Simulation summary

[r2SCAN+U] triclinic NbV2O6 (niobium vanadium oxide) (space group P1, triclinic): energy above hull = 69 meV/atom, density = 4.69 g/cm³
[r2SCAN] triclinic Sr4Zr4O11 (strontium zirconium oxide) (space group P1, triclinic): energy above hull = 58 meV/atom, cohesive energy = 6.63 eV/atom, density = 5.31 g/cm³